r2SCAN+rVV10 gives Tl3Mg2Br7 [Cmmm] a conduction-band effective mass along b of 0.42 m_0, an electron effective mass along [001] of 0.50 m_0 and an a-axis electron effective mass of 0.55 m_0. r2SCAN+rVV10 predicts that RbAg2SbCl6 [R3] has a density of states effective mass for electrons of 2.3 m_0, an effective density of states in the conduction band at 300 K of 8.5e+19 cm⁻³, an energy separation to the next conduction band of 0.27 eV, an effective mass (holes) of 1.8 m_0, a valence band DOS mass of 7.2 m_0 and an effective DOS Nv (T = 300 K) of 4.9e+20 cm⁻³.